Computed values

Formula, Symmetry, System, Functional, Remark, Result
hydroxylated monoclinic HfO2(001) surface (7.6 bridging OH/nm²), -, "surface Hf atom (bonded to 6 O, and to O of the adsorbate; 1.1 Å below the adsorbate-free surface's top heavy atom) beside intact adsorbed H2O2, areal coverage of 0.95 per square nanometer", r²SCAN ΔSCF on r²SCAN+rVV10 geometries, "its lab check passed, but had no case like this; its calibration, in a metal, may not carry over; less sure for a transition metal in a compound", "Hf 4f7/2 BE (vs. E_vac of the adsorbate-free surface, one-point calibration to experiment) 21.39 eV"
step AlCl3(ad) + [Co(tmeda)Cl2](ad) → AlCl4(ad) + [Co(tmeda)Cl](ad) at the Al/Co-terminated (110) face of CoAl, -, tmeda: tetramethylethylenediamine, harmonic transition-state theory on optB88-vdW//rev-vdW-DF2, "the same calculation in rev-vdW-DF2 missed its lab check on barriers; a bond is so stretched that an adsorbate may be little more than its pieces; the program warned about an electronic state; only an estimate, as no saddle converged; further bonds break past the saddle", log10 of the reverse reaction rate per site in s⁻¹ at unit coverages and 300 °C 0.2
B1 MgO, -, "magnesium-site rhenium, μ_tot(q = +1) = 2 μB, μ_tot(q = 0) = 1 μB", r²SCAN, "the carrier changes its orbital on the way; such barriers missed their lab check, and real ones can be far lower", "E_b,n (classical, CC diagram, q = +1 before capture) 0.10 eV; Marcus activation energy for electron capture by the defect in charge state +1 0.09 eV; Marcus barrier for hole capture in charge state 0 1.56 eV"
a bilayer of HfSSe (S-Hf-Se from the bottom) on HfS2 in AbC BaC stacking, -, "sites lettered from the bottom, anions in capitals, strained to a common lattice", optB86b-vdW, not checked against measurements, electrostatic potential jump from the vacuum below to the vacuum above -29.3 mV; interlayer shear mode frequency in the rigid-layer approximation 12.9 cm^-1; rigid-layer breathing mode frequency 30.2 cm^-1
HfN, Fm-3m, In migration by the interstitial mechanism, PBEsol on r²SCAN geometries, not checked against measurements, "migration barrier in all three dimensions 3.16 eV; transition-state solution energy of In, highest saddle, vs. elemental bulk In 16.22 eV; ΔE (true interstitial − most stable form, on a host atom's site) 2.94 eV; activation energy for migration as a true interstitial, with no stop on a host atom's site 0.26 eV"
α-cristobalite SiO2(101) with a single-silanol density of 4.9 nm⁻², -, "reaction O-SiH2I* + OH → O-SiHI* + H2O (hydrogen abstraction by a radical; following O-H* + SiH2I2 → O-SiH2I* + HI; the grafted Si is bonded to one O of the surface), cell area 1.63 nm²", r²SCAN+rVV10, -, calculated pre-reaction bandgap of the thin slab with surface states included 5.65 eV; calculated post-reaction bandgap of the thin slab with surface states included and any volatile product desorbed 2.32 eV
amorphous In-Ga oxide (In:Ga = 1:5), -, "Ga atom (bonded to 5 O; to 4 O without the defect; 3.23 Å from the defect) at an O vacancy (charge +2; the missing O was bonded to 2 In and 2 Ga; nearest metals Ga at 1.7 Å, Ga at 2.2 Å, In at 2.5 Å, In at 2.9 Å and Ga at 3.1 Å)", r²SCAN, "such values missed their lab check; a learned potential made the glass; includes a lasting rearrangement of the glass; the sign means little, as η is near 1", NQCC C_Q for Ga-71 10.3 MHz; η_Q 0.97
"MoI4 + (CH3)2NNH2 → Mo(CH3N(CH3)NH)I3 + HI (protonolysis, gas phase)", -, -, r²SCAN-D4//ωB97X-D3(BJ), the same calculation in ωB97M-V missed its lab check on activation energies, activation enthalpy ΔH‡ at 298 K for the triplet pathway from isolated reactants -1.8 kJ/mol
amorphous Al2O3 with a surface OH density of 7.2 nm⁻², -, "band of the O-H stretch of OH bonded to two Al (the higher in wavenumber of 2 such; one mode per cell), 1.1 nm² surface cell", GGA-PBEsol, "not checked against measurements; one small patch, and a learned potential made the glass; rough, from few k-points", IR intensity per cell summed over both in-plane directions 26 km/mol
Sn_1 on clean GaN(10-10), -, -, rev-vdW-DF2, the same calculation in r2SCAN+rVV10 missed its lab check on metal adatoms, energy of adsorption from the free atom (negative for stable adsorption) -2.887 eV
rutile SnO2, P4_2/mnm, "tin vacancy next to tin-site tantalum, charge -2, spin 1/2, about C1 symmetry, nucleus: Sn with 6 O at 1.97 to 2.10 Å, 5.07 Å from the atom with the most spin", r²SCAN on HSE06 geometries, -, integrated spin magnetization in the atom's Voronoi volume 0.000 electrons
Al8SbAs7, F-43m, "C on Al's site, an ordered alloy, on the 16e site with 3 As + 1 Sb neighbours at a mean 2.49 Å", HSE, a charge may not be stable; this method missed its lab check, acceptor ionization energy (0/-1) 1.62 eV; acceptor level (0/-1) below E_c 0.04 eV
amorphous In-Ga-Zn oxide (In:Ga:Zn = 2:3:1), -, "O atom (bonded to 2 In, 1 Ga and 1 Zn at 1.85 to 2.24 Å), defect-free, quenched sample 3", r²SCAN, such values missed their lab check; a learned potential made the glass, ¹⁷O C_Q -2.67 MHz; η_Q 0.62
"amorphous multicomponent oxide with In, Ga and Zn cations in a mole ratio of 1:2:1", -, "Ga atom (bonded to 4 O at 1.80 to 1.92 Å), quenched, defect-free, sample ID 7", r²SCAN, "such values missed their lab check; a learned potential made the glass; the sign means little, as η is near 1", NQCC C_Q for Ga-71 -18.3 MHz; η_Q 0.96
β-SiC, -, "carbon-site gallium, q = +1, 2 unpaired spins", GGA-PBEsol, "rough, as its electronic state depends on the k-points; sensitive to a small gap between the defect's levels", smallest eigenvalue of the on-site force-constant matrix of Ga 13.8 eV/Å²; intermediate principal value of the onsite force-constant tensor Φ_ii of the gallium atom 13.8 eV/Å²; largest eigenvalue of the on-site force-constant matrix of Ga 21.9 eV/Å²
"amorphous multicomponent oxide with In, Ga and Zn cations in a mole ratio of 3:1:1", -, "O atom (bonded to 3 In at 2.08 to 2.26 Å), quenched, defect-free, sample ID 5", HSE06 on r²SCAN geometries, such values missed their lab check; a learned potential made the glass, ¹⁷O C_Q -4.24 MHz